Simulation summary

RPBE run on cubic Pt7Ge(111) slab (space group Fm-3m) finished: carbon adsorption energy calculated with the RPBE functional = 2.14 eV
RPBE run on B2 CoAl (space group Pm-3m), (110) surface finished: carbon adsorption energy calculated with the RPBE functional = 2.03 eV
RPBE run on orthorhombic MnFe2Ga3(131) slab (space group Cmmm) finished: carbon adsorption energy calculated with the RPBE functional = 2.83 eV
RPBE run on Ta2MoN2 (space group P4/nmm), (001) surface, slab: large finished: carbon adsorption energy calculated with the RPBE functional = 1.90 eV, oxygen adsorption energy calculated with the RPBE functional = -1.35 eV, RPBE adsorption energy difference E_ads(C) − E_ads(O) = 3.25 eV
RPBE run on tetragonal TiMnGa2(111) slab (space group P4/mmm) finished: carbon adsorption energy calculated with the RPBE functional = 2.74 eV
RPBE run on rhombohedral Mn3C2(01-12) slab (space group R-3c) finished: carbon adsorption energy calculated with the RPBE functional = 2.25 eV
RPBE run on BaAg2SiTe4 (space group I222), (010) surface (remark: relaxed again to a b axis 6% longer than its try's) finished: carbon adsorption energy calculated with the RPBE functional = 4.61 eV
RPBE run on tetragonal Th2Pd(001) slab (space group I4/mcm) finished: carbon adsorption energy calculated with the RPBE functional = 1.18 eV
RPBE run on cubic MnPt6Cu(111) slab (space group Fm-3m) finished: carbon adsorption energy calculated with the RPBE functional = 1.89 eV
RPBE run on cubic Y4Pd12P(111) slab (space group Im-3m) finished: carbon adsorption energy calculated with the RPBE functional = 2.52 eV
RPBE run on cubic Ge3P4(100) slab (space group P-43m) finished: carbon adsorption energy calculated with the RPBE functional = 4.18 eV
RPBE run on CrCoSi (space group Pnma), (210) surface finished: carbon adsorption energy calculated with the RPBE functional = 1.94 eV